Simulation summary

| Formula | Symmetry | Case | Theory | Remark | Mean electron effective mass [electron masses] |
|---|---|---|---|---|---|
| GaAlP2 | P-4m2 | - | PBEsol+SOC | doubtful | 0.43 |
| InGaAl2As3Sb | P21 | 2 + 2 superlattice | DFT (PBEsol) | - | 0.05 |
| AlBN2 | P3m1 | - | RPBE | doubtful | 0.51 |
| ordered In0.75Al0.25As0.5P0.5 | Pmm2, #25 | superlattice with 2/2 periodicity | r2SCAN+D4 | - | 0.07 |
| Cd2SSe | P3m1 | - | DFT (PBEsol) | - | 0.08 |
| W2SSe3 | P3m1 | - | GFN1-xTB (tight binding) | - | 0.61 |
| ordered Al0.5Ga0.5As | P3m1, #156 | superlattice with 4/4 periodicity | PBE+D3 | - | 0.12 |
| LaYBr3Cl3 | P-6 | 1 + 1 superlattice | DFT (LDA) | - | 1.79 |
| Ba2F2BrCl | P4mm, #99 | superlattice with 1/1 periodicity | DFT (PBEsol) | - | 0.53 |
| ordered Zn0.5Cd0.5CO3 | R32, #155 | superlattice with 2/2 periodicity | DFT (PBE) | - | 0.71 |
| TeO3 | R-3c, #167 | - | DFT (PBEsol) | - | 0.49 |
| MgGeP2 | I-42d | - | DFT (r2SCAN) | doubtful | 0.35 |
| LaYAl2O6 | R32, #155 | superlattice with 1/1 periodicity | BLYP | - | 1.50 |
| ordered Sn0.5Ge0.5Se0.5Te0.25S0.25 | Pm, #6 | superlattice with 2/2 periodicity | r2SCAN+rVV10 | doubtful | 0.25 |
| LaYSc2O6 | P-6m2, #187 | superlattice with 2/2 periodicity | DFT (LDA) | doubtful: the result may have an error that comes from the set-up or the analysis | 1.00 |
| LaYH2O4 | Pm, #6 | superlattice with 1/1 periodicity | DFT (r2SCAN) | - | 0.59 |